gas-phase dissociative ionization e⁻ + InH3(NHMe2) → InH2(NHMe2)⁺ + H + 2 e⁻ / B2GP-PLYP-D3(BJ)//ωB97X-D3(BJ) (remark: not checked against measurements) / 0 K thermochemical threshold energy 8.49 eV
beta-Si3N4 in P63/m, Si on N's site next to a vacancy of N, charge +1, spin 1/2, on the N site with 3 Si at a mean 1.73 Å and the N site with 3 Si at a mean 1.74 Å, about C1 symmetry, nucleus: Si with 2 N at 1.79 to 1.82 Å and 1 Si at 2.22 Å, 2.62 Å from the atom with the most spin / DD-PBE0 on HSE06 geometries (remark: the isotropic part lacks core polarization) / isotropic hyperfine interaction with the ²⁹Si nucleus 66.4 MHz / anisotropic HF interaction constant b for ²⁹Si (defined by A∥ = a + 2b) -11.6 MHz
amorphous gallium-zinc oxide (1:1 Ga:Zn), Zn atom (neighbours O at 1.94, 1.95, 2.05, 2.28 and 2.28 Å; nearest metal Zn at 2.76 Å; 4.37 Å from the defect) at an O vacancy (charge +1; the missing O was bonded to 2 Ga and 1 Zn; nearest metals Ga at 1.6 Å, Zn at 2.6 Å, Ga at 2.7 Å, Ga at 3.1 Å and Zn at 3.2 Å) / HSE06 on r²SCAN geometries (remark: not checked against measurements; a learned potential made the glass; the isotropic part lacks core polarization; this form is never the stable one in HSE06) / isotropic HFCC of ⁶⁷Zn 12.7 MHz / zinc-67 principal hyperfine parameter A of smallest magnitude 11.9 MHz / ⁶⁷Zn hyperfine tensor eigenvalue of second-largest magnitude 12.2 MHz / principal ⁶⁷Zn hyperfine coupling constant of largest magnitude 13.9 MHz
low-density non-crystalline InGaZnO4 (mass density 4.75 g/cm³), In atom (with a share of the trapped electrons; neighbours O at 2.02, 2.03 and 2.12 Å; nearest metal Ga at 2.80 Å; 1.83 Å from the defect) at an O vacancy (charge 0; the missing O was bonded to 2 In and 1 Ga; nearest metals In at 1.7 Å, Ga at 1.7 Å, In at 1.8 Å, Zn at 3.4 Å and In at 3.8 Å) / HSE06 ΔSCF on r²SCAN geometries (remark: not checked against measurements; a learned potential made the glass) / In 3d core-level shift (CLS) from the mean In binding energy in the pristine film -0.02 eV
hydroxylated α-quartz SiO2(0001) surface with a geminal silanol density of 9.7 OH/nm², etch step (*O)2Si(OH)2 + HCl(g) → (*O)SiCl(OH)2 + *OH (HCl breaking the Si-O back bond), 1.44 nm² slab cell / r²SCAN+rVV10 (remark: not checked against measurements) / initial-state adsorption energy E_ads (negative values indicate binding) -0.29 eV / E(product) − E(separated reactants) 0.94 eV / best-site reaction energy, ΔEr, with the separated reactants as the zero of energy 0.33 eV
reaction AlH(N(CH3)3)* → Al(N(CH3)3)* + H* on Al-terminated Al3Ta(110) / optB88-vdW//rev-vdW-DF2 (remark: the same calculation in rev-vdW-DF2 missed its lab check; the saddle has no imaginary mode on a rigid slab; the top lies below the separated reactants or products) / activation energy (Ea) relative to the adsorbed reactant state 0.45 eV
gaseous ZnC8H19NO in the saturated vapor over solid Zn2(C6H14NO)2(Et)2 (C6H14NO has SMILES CC([O-])CCN(C)C), molecular solid crystallizing in P-1, primitive cell containing 2 formula units / PBE0-D4//rev-vdW-DF2 (remark: the same calculation in rev-vdW-DF2 missed its lab check on differences between like compounds; melting and decomposition are ignored; this method overstates metal-organics' vapor pressures, on average over tenfold; the volume may be wrong, to judge by measurements) / mole fraction x at the 1 Torr vapor-pressure temperature 1.4e-05
an O vacancy with added N near the interface of amorphous HfO2 on amorphous InGa3Zn2O8, 0.1 Å into the amorphous HfO2 from interface 2 / HISS (remark: one site in one model; a metastable level in HSE06; the same calculation in HSE06 missed its lab check) / ε(0/-1) − E_VBM, a-InGa3Zn2O8 2.26 eV
vacancy of B beside an adatom of H in free-standing monolayer h-BN / r²SCAN+rVV10 (remark: such values missed their lab check) / transition level ε(0/-1) measured from the VBM 1.91 eV / Fermi-level position of the 0/-1 charge-state transition, with the vacuum level as zero -4.14 eV
gas-phase protolysis Ru(C2H5)Cp(CO)2 + HCOOH → Ru(C2H5)(HCOO)(CO)2 + CpH / transition-state theory with Eckart tunneling on PW6B95-D3(BJ)//ωB97X-D3(BJ) (ωB97X-V for some structures) (remark: the same calculation in ωB97M-V missed its lab check on rates) / log10(k∞/cm³ molecule⁻¹ s⁻¹) at 100 °C -33.5 / log10(k∞/cm³ molecule⁻¹ s⁻¹) at 200 °C -29.7 / log10(k∞/cm³ molecule⁻¹ s⁻¹) at 300 °C -27.1 / log10(k∞/cm³ molecule⁻¹ s⁻¹) at 400 °C -25.3
wurtzite AlN with Zn on 16.7% of the cation sites and Hf on 16.7% of the cation sites, (0001) film at +1% biaxial strain, one quasi-random Al32Zn8Hf8N48 cell / r²SCAN+rVV10 / V per cation 22.83 Å³ / c/a lattice parameter ratio 1.542 / mean internal coordinate u 0.3912 / (σxx + σyy)/2 with z along the plane normal, tensile positive 3.4 GPa
polar o-Hf0.5Zr0.5O2 with 6.25% of the cations replaced by Sc and 1.56% of the O sites left vacant as compensation, (111) film, +2% epitaxial strain, one Hf15Zr15Sc2O63 SQS supercell / DFT-PBEsol (remark: not checked against measurements) / average clamped static dielectric constant 27.3 / εzz^S (static, z along the film normal) 25.6 / orientationally averaged ε∞ 5.26 / static dielectric constant along the long a axis at fixed strain 22.5 / κ along b (static, fixed strain) 29.0 / polar-axis (c) static dielectric constant, strain-clamped 30.5
Mo deposition reaction MoCl5(g) + 5/3 (CH3)3CNH2(g) → Mo(s) + 5/3 CH3C(CH2)CH3(g) + 5/6 N2(g) + 5 HCl(g) / CCSD(T) with measured sublimation enthalpies / enthalpy of reaction at 298 K 0.84 eV
AlN (aluminium nitride), B at the N position (B_N), 1E20 defects/cm3 of charge +4, B shifted off its lattice site (interstitial-like, adjacent vacancy), no phonon scattering by carriers, direction-averaged / HSE06 (partly with r²SCAN force constants) + T-matrix and Boltzmann transport (remark: the same calculation in r2SCAN missed its lab check on dopants that give free carriers; the defect's scattering is probably a little low) / lattice thermal conductivity (T = 300 K, boundary mean free path Λb = 20 nm) 21.4 W m⁻¹ K⁻¹ / lattice thermal conductivity (T = 300 K, boundary mean free path Λb = 100 nm) 37.9 W m⁻¹ K⁻¹ / lattice thermal conductivity (T = 300 K, boundary mean free path Λb = 1000 nm) 64.9 W m⁻¹ K⁻¹
bare W(110) slab, trichloro(cyclopentadienyl)hafnium adsorbed on a full inhibitor layer of butanethiol (bound by BuSH → C4H9* + S* + ½ H2; 2.7 per nm²), in-plane cell area 1.48 nm² / r²SCAN+rVV10 (remark: not checked against measurements) / energy of molecular adsorption, with negative values meaning bound -0.77 eV
diffusion of the Al vacancy along the coincidence interface of RuAl(110) with Si-terminated 3C-SiC(111), 13:20 surface unit cells, twist angle 16.1°, in-plane strain in SiC of 0.8% and -1.3% / DFT-PBEsol (remark: the same calculation in r2SCAN missed its lab check; an idealized interface; not relaxed in its magnetic state) / lowest-direction migration energy relative to bulk 0.11 eV / migration barrier in the easiest direction minus the bulk's, plus the segregation energy -1.37 eV